When the AlAs0.5625P0.4375–In0.3125Al0.6875P heterointerface (substrate: GaAs(001)) is calculated with HSE06 + SOC, the electron barrier from the first layer into the second is 0.071 eV, the hole barrier from the first layer into the second is 0.102 eV, the computed first layer's gap is 1.914 eV and the computed second layer's gap is 2.087 eV.